First-principles data

Q: What does HSE06 + SOC give for the ZnxCd1−xSe (x = 0.3125)/Hg0.25Zn0.25Cd0.4375Mg0.0625S0.6875Se0.3125 heterojunction grown on InP(001)?
A: The CBO (second layer − the first layer) is -0.183 eV, the VBO (first layer − the second layer) is 0.219 eV, the calculated band gap E_g of the first layer is 1.56 eV and the calculated band gap E_g of the second layer is 1.59 eV.

Q: What does r²SCAN+rVV10 with HSE06 band edges give for Fm-3m GeTe(100) on P-3m1 CaZn2As2(0001), fit 2?
A: The VBO (film − the substrate) is 0.268 eV and the CBO (film − the substrate) is -0.664 eV.

Q: What does r²SCAN+rVV10 give for Al (110) (Fm-3m) deposited on Sr2PdO3 (001) (Immm) (remark: this method failed a lab check: work of separation)?
A: The separation work is 1.74 J m⁻².

Q: What does r²SCAN+rVV10 give for GaP (100) (F-43m) deposited on PbTiO3 (100) (Pm-3m)?
A: The separation work is 1.34 J m⁻², the shortest distance across the interface is 1.87 Å and the interface dipole potential is 0.547 eV.

Task: estimate the r²SCAN+rVV10 result for Pa-3 RuSe2(100) on Fm-3m MgO(100).
Answer: separation work 0.453 J m⁻², shortest distance across the interface 2.92 Å and interface dipole potential 0.358 eV

Task: estimate the r²SCAN result for LuFe4Ge2 (Pnnm, #58).
Answer: minimum matching area on MgO(001) within 2% lattice mismatch 133 Å² and misfit strain for the best simple lattice match to MgO(001) 10.5 %

Q: What does r²SCAN+rVV10 with HSE06 band edges give for LaOBr (001) (P4/nmm) deposited on Na2O (110) (Fm-3m)?
A: The VBO (film − the substrate) is -2.84 eV and the CBO (film − the substrate) is -1.41 eV.

Q: What does r²SCAN give for hexagonal palladium silicide?
A: The ΔE_f is -0.7 eV per atom.
In the lab, it shows a formation enthalpy of -240.2 kJ/mol.

Task: estimate the r²SCAN result for NaNiSbO4 (P2/c, #13) (remark: the crystal is unstable).
Answer: energy liberated by reaction with solid Al 5.49 eV per Al atom

Task: estimate the r²SCAN+rVV10 with HSE06 band edges result for Fm-3m RbCl(110) on P-3m1 SnS2(0001), fit 2.
Answer: VBO (film − the substrate) 0.129 eV and CBO (film − the substrate) 4.14 eV

Q: What does r²SCAN+rVV10 with HSE06 band edges give for Si (100) (Fd-3m) contacted by NbP (001) (I41md), coincidence cell 3 (remark: this method failed a lab check: a barrier's change between two metals on one substrate)?
A: The n-type Schottky barrier height is 0.563 eV and the p-type Schottky barrier height is 0.552 eV.

Q: What does r²SCAN+rVV10 give for Ca2Si (100) (Pnma) deposited on TiO2 (100) (P42/mnm)?
A: The separation work is 1.38 J m⁻², the shortest distance across the interface is 2.27 Å and the interface dipole potential is -2.88 eV.

Task: estimate the r²SCAN+rVV10 result for CsCuO (100) (Cmcm) deposited on HfO2 (110) (Fm-3m).
Answer: separation work 0.977 J m⁻², shortest distance across the interface 2.04 Å and interface dipole potential -1.22 eV

Task: estimate the an estimate of the branch point (r²SCAN+rVV10) result for chalcopyrite zinc silicon arsenide.
Answer: branch-point energy relative to the valence band maximum 0.14 eV

Task: estimate the r²SCAN+rVV10 result for Fm-3m CaF2(110) on Pnma NaMgF3(001).
Answer: separation work 0.763 J m⁻², shortest distance across the interface 2.26 Å and interface dipole potential -0.206 eV

Task: estimate the r²SCAN+rVV10 result for P6/mmm AlB2(10-12) on I-42m Cu2HgSiTe4(001).
Answer: shortest distance across the interface 2.15 Å and interface dipole potential -0.179 eV

Task: estimate the HSE06 + SOC result for the Al0.1875Ga0.8125As0.25P0.75/AlxGa1−xAs (x = 0.6875) heterojunction grown on GaAs(001).
Answer: CBO (second layer − the first layer) 0.160 eV, VBO (first layer − the second layer) 0.0747 eV, calculated band gap E_g of the first layer 1.72 eV and calculated band gap E_g of the second layer 1.95 eV

Task: estimate the r²SCAN+rVV10 result for ZrGe2 (001) (Cmcm) deposited on AgAlTe2 (110) (I-42d), coincidence cell 3.
Answer: shortest distance across the interface 2.52 Å and interface dipole potential -0.455 eV

Task: estimate the r²SCAN+rVV10 with HSE06 band edges result for P63mc CuI(11-20) on I41/a NbO2(101).
Answer: VBO (film − the substrate) -0.764 eV and CBO (film − the substrate) 0.313 eV

Task: estimate the r²SCAN+rVV10 with HSE06 band edges result for BaF2 (111) (Fm-3m) contacted by CrB (010) (Cmcm) (remark: this method failed a lab check: a barrier's change between two metals on one substrate).
Answer: n-type Schottky barrier height 2.13 eV and p-type Schottky barrier height 6.70 eV

Q: What does r²SCAN+rVV10 give for PtSi (011) (Pnma) deposited on Ba3V2O8 (0001) (R-3m) (remark: this method failed a lab check: work of separation)?
A: The separation work is 0.850 J m⁻².

Q: What does r²SCAN+rVV10 give for CsAuCl3 (112) (I4/mmm) deposited on GaSb (110) (F-43m)?
A: The separation work is 0.846 J m⁻², the shortest distance across the interface is 2.23 Å and the interface dipole potential is 0.671 eV.

Task: estimate the r²SCAN+rVV10 result for InSe (0001) (P63/mmc) deposited on MoTe2 (0001) (P63/mmc), coincidence cell 2.
Answer: separation work 0.246 J m⁻², shortest distance across the interface 3.68 Å and interface dipole potential 0.0760 eV

Q: What does r²SCAN+rVV10 give for ZnAl2O4 (110) (Fd-3m) deposited on BaZnF4 (010) (Cmc21)?
A: The separation work is 1.02 J m⁻², the shortest distance across the interface is 1.98 Å and the interface dipole potential is 1.59 eV.